β-Ga2O3 (space group C2/m) doped with 1.6×10²¹ cm⁻³ Te (4.17% substitution on the Ga sublattice), ordered neutral dopants, site CN = 6 (O neighbors), undoped-host lattice (r2SCAN), site sym. m, w/o SOC; LAK on r²SCAN geometries (remark: not checked against measurements; another form is close in energy, and other methods may prefer it); calculated mean energy of the minority-spin Te s level in the gap (above the valence band edge): 1.42 eV; calculated bottom of the minority-spin Te s level in the gap (above the valence band edge): 1.24 eV; calculated top of the minority-spin Te s level in the gap (above the valence band edge): 1.51 eV; filling of the minority-spin Te s level in the gap: 100 %; share on Te of the minority-spin Te s level in the gap: 27 %
MgZnO2:Mo (Pmc2₁, No. 26) with Mo substituting for 3.12% of the Mg (6.6×10²⁰ cm⁻³), ordered alloy, periodic array of neutral dopants, at the undoped r2SCAN lattice, site symmetry 1, no spin-orbit coupling; r²SCAN (remark: not checked against measurements; another form is close in energy, and other methods may prefer it); mean energy of the 2nd-lowest spin-majority Mo d-like level in the CB above the VB edge: 3.91 eV; minimum energy of the second-lowest majority-spin Mo d band within the conduction band, measured from the valence-band edge: 3.82 eV; upper band edge of the 2nd-lowest Mo d level (majority spin) in the CB above the VB edge: 4.00 eV; filling of the second-lowest majority-spin Mo d level in the conduction band: 0.0 %; percentage of the second-lowest majority-spin Mo d level in the conduction band residing on the Mo atom: 60 %
monolayer GeSe (SnS type), ε_biaxial = -2%, optimised from a polar initial guess; r²SCAN (remark: not checked against measurements; the polarization's branch is taken from another method; another form is lower than the polar one); 2D in-plane polarisation: 525 pC/m; mean effective charge of a metal cation over its polar off-centre shift: 4.8 e
otherwise H-covered Ge(001) with a (2×1) reconstruction, reaction SiH2Br2(g) → SiH2Br* + Br* (dissociative adsorption) at the two atoms of one dimer (bare Ge and bare Ge), surface cell area 2.56 nm²; HSE06-D3(BJ)//r²SCAN+rVV10 (remark: r2SCAN+rVV10 missed its lab check on barriers; a barrierless path may exist); barrier height referenced to the adsorbed state: 0.16 eV; ETS relative to separated reactants: -0.46 eV; reverse barrier: 1.52 eV; ΔE‡_overall, largest rise from any state to a subsequent one: 0.16 eV
W-site Au in amorphous W64B20N16, averaged over sites; PBEsol on r²SCAN geometries (remark: not checked against measurements; a learned potential made the glass; only 2 sites gave a value; sites were chosen for an easy hop of the host's atom); vacancy binding energy, Eb, with a neighbouring W vacancy (positive if attractive): 0.64 eV; jump barrier into an adjacent tungsten vacancy: 0.33 eV; ΔEa vs W self-diffusion, vacancy hop (barrier difference − binding): -0.90 eV
5-coordinated surface site of GaF3 (01-12), ligand transfer F* + GeCl4 → Cl* + GeFCl3, which hands Cl to a top Ga atom (originally bonded to 5 F), surface unit cell of 2.01 nm²; transition-state theory on HSE06-D3(BJ)//r²SCAN+rVV10 (remark: r2SCAN+rVV10 missed its lab check on barriers; the products lie above the transition state; this method's largest rise lies between other states); log10 of the rate per vacant site in s⁻¹ for barrier crossing from the gas phase, 1 Torr and 150 °C: 4.5; log10 of the rate per vacant site in s⁻¹ for barrier crossing from the gas phase, 1 Torr and 250 °C: 3.7; log10 of the rate per vacant site in s⁻¹ for barrier crossing from the gas phase, 1 Torr and 350 °C: 3.2; log10 of the first-order rate constant in s⁻¹ for reaction of the adsorbed reactant at 150 °C: 8.9; log10 of the first-order rate constant in s⁻¹ for reaction of the adsorbed reactant at 250 °C: 9.5; log10 of the first-order rate constant in s⁻¹ for reaction of the adsorbed reactant at 350 °C: 9.8
Ni2 Si1 (Pnma), Br diffusing interstitially, in its stable configuration Br displaces Si and occupies its site, along [001], where diffusion is fastest, HBr and H2 partial pressures of 1 bar each, dilute limit assumed, compound formation neglected; r²SCAN + harmonic transition-state theory (remark: not checked against measurements; the whole cell distorts with the interstitial, so it may depend much on the cell's size; the small cell strains the interstitial, raising its energy; the small cell strains the saddle, raising its energy; the whole cell distorts at a saddle, so it may depend much on the cell's size; one saddle of the network is mostly a move of host atoms, with an assumed prefactor; an unconverged hop may be higher; a lower path may have been missed); log₁₀[Φ/(atoms m⁻¹ s⁻¹)] at 100 °C: -105.3; log₁₀[Φ/(atoms m⁻¹ s⁻¹)] at 400 °C: -50.9; log₁₀[Φ/(atoms m⁻¹ s⁻¹)] at 800 °C: -25.6
2H-MoSe2 (P63/mmc) with Sb on 2.08% of the Se sites (6.7×10²⁰ cm⁻³), bulk layered crystal, periodic array of neutral dopants, at the undoped r2SCAN+rVV10 lattice, no spin-orbit coupling; LAK on r²SCAN+rVV10 geometries (remark: not checked against measurements); ΔEV on doping (host-core aligned): 0.076 eV; spectral weight PKm(k) of the valence band edge state: 95 %; atom-projected weight of Sb at the valence band edge EV: 3.6 %; ΔEC on doping (host-core aligned): 0.020 eV; spectral weight retained by the conduction band edge: 98 %; Sb character of the CBM: 0.4 %
the reaction MoH2Cp2* → MoH2(cyclo[CCHCHCHCH])(Cp)* + H* on Mo(321) precovered with 1.8 (Cp) per nm², 1.67 nm² cell; r²SCAN+rVV10//rev-vdW-DF2 (remark: the same calculation in rev-vdW-DF2 missed its lab check on clean surfaces' barriers); change in apparent activation energy relative to the clean surface, both measured from the gas phase: 1.37 eV
amorphous In-Ga-Zn-O (In:Ga:Zn = 1:3:6), O atom (bonded to 4 Zn; 3.11 Å from the defect) at interstitial H (charge -1; as H on metal; nearest metals Zn at 1.7 Å, Zn at 1.7 Å, Ga at 2.9 Å, Zn at 3.1 Å and Ga at 3.4 Å); r²SCAN (remark: not checked against measurements; a learned potential made the glass; usually not the lowest form at this charge; without the cell's charged background, about 0.2 eV higher per unit of positive charge; with the core hole its sign may differ); initial-state contribution to the O 1s binding energy shift from the average over O atoms in the defect-free film: -0.38 eV; initial-state O 1s core-level shift (CLS) from the same atom's binding energy in the pristine structure: 0.07 eV
a-Si3N4 with 4.3 NH2/nm² and 4.3 NH/nm², etch step (*N)SiF3 + HCl(g) → *NH + SiClF3(g) (HCl breaking the last Si-N back bond; once the site has reacted with 2 HF), scission of the 1.68 Å bond at the Si with starting bonds Si-F 1.57, 1.58, 1.59 Å and Si-N 1.68 Å, in-plane cell area 1.16 nm²; r²SCAN+rVV10 (remark: this method missed its lab check on barriers; a higher saddle may lie on the way; a proton is already shared or passed in the adsorbed state; its edge-sharing tetrahedra may be unusually reactive; one patch of a glass that a learned potential made; one site of one small amorphous model; the reference surface relaxed to a lower form; the surface is metastable, as it has a lower form); E_act (adsorbed reactants → TS): 3.23 eV
vitreous TiSi2O6, one CH4 molecule, energetically preferred site in one glass model, centered 3.24 Å from the nearest atom of the unperturbed network, closest approach H–O at 2.45 Å, guest at rest; r²SCAN+rVV10 (remark: a learned potential made the glass); harmonic vibrational frequency of the guest's highest mode with the glass atoms frozen: 3150 cm-1; 2nd highest harmonic frequency of the guest (host atoms fixed): 3140 cm-1; guest harm. vib. freq. (3rd highest, glass fixed): 3120 cm-1; 4th highest harmonic frequency of the guest (host atoms fixed): 3010 cm-1; 5th highest harmonic frequency of the guest (host atoms fixed): 1550 cm-1; 6th highest harmonic frequency of the guest (host atoms fixed): 1540 cm-1
SiHMe3 adsorbed on hydroxylated bixbyite In2O3(111), with 3.4 bridging OH per nm², coverage 0.56 per nm², intact; rev-vdW-DF2//r²SCAN+rVV10 (remark: not checked against measurements; at best metastable, as a reacted form is lower in r2SCAN+rVV10); ΔE_ads (negative means binding): -0.57 eV
corundum (Al2O3), pair made of a C dopant on an O site and a La dopant on an Al site (CO–LaAl), charge +1, spin 1/2, about C1 symmetry, nucleus: Al with 6 O at 1.83 to 2.03 Å, 2.53 Å from the atom with the most spin; HSE06 (remark: this charge is never the stable one; the isotropic part lacks core polarization); ²⁷Al Fermi contact coupling A_iso: 17.2 MHz; ²⁷Al dipolar hyperfine coupling b (A∥ = a_iso + 2b): 1.41 MHz
monoclinic ZrO2, Ti dopant on a Zr site (TiZr), M_tot = 1 μ_B at q = +1, M_tot = 0 μ_B at q = 0; HSE06 (remark: the same atoms are lower as another defect; such energies were too low in their lab check); classical (Franck-Condon) emission energy for radiative electron capture at charge +1: 3.54 eV
C_Ga defect near the interface of Si3N4 with the polar faces of GaN, 0.5 Å inside GaN from interface 1, Si3N4/GaN on the (0001) Ga face; HSE06 (remark: one site in one model; one charge is only metastable; this method missed its lab check); E(+1/0) − EV, with EV of GaN: 3.28 eV